First-principles data

## PbWO4 (#15), neutral tungsten on the lead site, 24-site supercell
DFT (LDA) results
M_tot per cell: 1.99 Bohr magnetons

## LuSH (#129), neutral hydrogen monovacancy, 24-site supercell
DFT-r2SCAN results
remark: doubtful: the moment doesn't fit the electron count, so bands are partly filled on this k-mesh
M_tot per cell: 0.852 Bohr magnetons
maximum local spin moment: 0.028 Bohr magnetons

## Al4GeO8 (#12), cadmium atom occupying an aluminum lattice site (6-fold site), substitution level 1/8
DFT-PBE results
remark: doubtful
M_tot per cell: 0.499 Bohr magnetons
maximum local spin moment: 0.107 Bohr magnetons

## HfSiC2 (R3m), neutral Si vacancy, 28-atom cell
RPBE results
M_tot per cell: 2 Bohr magnetons
maximum local spin moment: 0.343 Bohr magnetons

## SrSi2 (Pnma), neutral Sr vacancy (9-fold site), 24-atom cell
PBE+D4 results
remark: doubtful: the moment doesn't fit the electron count, so bands are partly filled on this k-mesh
M_tot per cell: 0.702 Bohr magnetons
maximum local spin moment: 0.173 Bohr magnetons

## Cu4O3 (I41/amd), neutral O interstitial, 28-atom cell
DFT-PBEsol results
remark: doubtful
M_tot per cell: 2.21 Bohr magnetons

## TaFeSb (#119), neutral tantalum on the iron site, -0.5% biaxial epitaxial strain on (001) (ordered-phase indexing), 24-atom simulation cell
TPSS results
remark: doubtful: the moment doesn't fit the electron count, so bands are partly filled on this k-mesh
M_tot per cell: 1.222 Bohr magnetons
maximum local spin moment: 0.290 Bohr magnetons

## MgHfO3 (R3c), neutral Hf vacancy, 40-atom cell
DFT-PBEsol results
M_tot per cell: 4 Bohr magnetons
maximum local spin moment: 0.547 Bohr magnetons

## beta-GaSe, neutral copper at an interstitial site, 32-site supercell
PBE+D3 results
remark: doubtful
M_tot per cell: 0.000 Bohr magnetons
maximum local spin moment: 0.000 Bohr magnetons

## Ba2MnO3 (#15), neutral barium monovacancy (site 1 of 2), 24-site supercell
PBEsol+U results
remark: not the ground state
M_tot per cell: 18 Bohr magnetons
maximum local spin moment: 4.430 Bohr magnetons

## LiCrSSe (#160), neutral lithium self-interstitial, 28-site supercell
WC results
M_tot per cell: 21.96 Bohr magnetons
maximum local spin moment: 2.880 Bohr magnetons

## 2H-MoS2 (P63/mmc), Bi substituting for Mo, under +1% of biaxial strain in the (0001) plane, 1 in 8
HSE03 results
remark: doubtful
M_tot per cell: 1 Bohr magnetons